DFT results

crystal  system  functional  remark  result
wurtzite GaN with 4.17% Li and 4.17% Ta on the cation sublattice  σ = 0, Ga44Li2Ta2N48 SQS (one configuration), lowest path found for P reversal of 48 f.u., no constraint on the path  r2SCAN+rVV10  not checked against measurements  energy barrier to polarisation reversal, ΔEb 106.2 meV per formula unit
polar orthorhombic (Pca21) Hf0.5Zr0.5O2 with Y on 6.25% of the cation sites and P on 6.25% of the cation sites  stress-free, one quasi-random Hf14Zr14Y2P2O64 cell, uniform polarization reversal with oxygen crossing the cation planes, through Pbcm  r2SCAN+rVV10  not checked against measurements  energy barrier to polarisation reversal, ΔEb 151.0 meV per formula unit; energy of the switched state relative to the initial state, with the dopant sites unchanged 8.5 meV per formula unit; Ps = ΔP/2 along the c axis 81.3 μC/cm²
wurtzite AlN with 8.33% In and 8.33% Y on the cation sublattice  σ = 0, Al40In4Y4N48 SQS (one configuration), lowest path found for P reversal of 48 f.u., no constraint on the path  DFT (LDA)  not checked against measurements  energy barrier to polarisation reversal, ΔEb 83.8 meV per formula unit
Al/P co-substituted Pca2₁ HfO2 (Al on 3.12% of cation sites, P on 3.12% of cation sites)  fully relaxed, one Hf30AlPO64 SQS, uniform switching through the tetragonal P4_2/nmc structure  DFT-r2SCAN  not checked against measurements; a more distorted form of the stress-free polar phase is lower; the tetragonal structure is distorted  energy barrier to polarisation reversal, ΔEb 50.9 meV per formula unit; energy of the switched state relative to the initial state, with the dopant sites unchanged -10.7 meV per formula unit; Ps = ΔP/2 along the c axis 42.2 μC/cm²